compound; case; method; remark; result
pair of neutral Lu and Au atoms in vacuum; lowest electronic state found, spin-unrestricted; scalar-relativistic CCSD(T); unlike r2SCAN's; "number of excess majority-spin electrons at a distance of 0.45 Å 0.00; number of excess majority-spin electrons at a distance of 1.5 Å 0.00"
reaction CH3C(O)OOH + Ge(OH)(GeH3)3 → CH3COOH + Ge(OH)(GeH3)2(OGeH3) in aqueous solution; undissociated molecules at 1 mol/L in pure water, no explicit solvent; ωB97M-V/SMD//B3LYP-D4; checked against only a few measurements; "ΔG_rxn at 25 °C -367.2 kJ mol⁻¹; electronic energy change of the reaction -372.5 kJ mol⁻¹"
H-covered Si(001)-2×1; reaction SiH3(g) + H* → SiH4(g) (abstraction by a radical) at a surface Ge atom next to Ge, 2.36 nm² cell; transition-state theory on HSE06-D3(BJ)//r2SCAN+rVV10; r2SCAN+rVV10 missed its lab check on barriers; log10 of the surface reaction rate constant in s⁻¹, starting from the adsorbed state, at 800 °C 11.9
interstitial-type H defect near the boundary of non-crystalline SiO2 on non-crystalline InGaZnO4; 5.7 Å into the amorphous SiO2 from interface 1, bonded to 1 O at charge +1, bonded to 1 Si at charge -1; TASK; "one site in one model; shallow levels aren't counted; its depth differs with its charge"; stable charge state q for any E_F in the a-InGaZnO4 gap 1 e